clean Ru(0001) surface, Si atom (bonded to F and 3 C) of intact adsorbed SiMe3F, adsorbed at a surface density of 0.99 × 10¹⁴ per cm² by r2SCAN+rVV10 (remark: at best metastable, as a reacted form is lower) → length of the Si–F bond 1.65 Å, length of the Si–C bond 1.85 Å, height h above the top non-H atom of the adsorbate-free slab 3.7 Å